Computed values

TiAlN2 in I-42d by optB88-vdW → density of states N(E) averaged over approximately EF ± 0.4 eV 0.560 states/eV per atom
TiPt3SSe7 in Cm, neutral Pt monovacancy (site 2 of 3), 24-atom supercell by r2SCAN+D3(BJ) → avg. 1NN radial relaxation around the defect (+ outward, − inward) -0.124 Å, displacement d_max of the most displaced host atom 0.690 Å
Fe7InN2 in Fm-3m, Si substituting for In, 1 out of 4 by HSE06 → maximum spin magnetic moment on a single atom 3.179 μ_B
NiAg2Cu4 in I4mm, neutral Cu-on-Ni antisite, 35-atom supercell, elemental reference states by r2SCAN → formation energy E_f -0.14 eV